Compound & Space group & Method & Formation energy [eV atom⁻¹] \\
\hline
Ni₂PdGe₄ & R3̄m & LDA & -0.34 \\
WNbGe₂Si₂ & P4mm & revTPSS & -0.42 \\
Sc₅Y₃O₄ & C2 & SevenNet-0 (machine-learned potential) & -1.96 \\
BiLa₂Sb & P4/mmm & HSE06 & -1.41 \\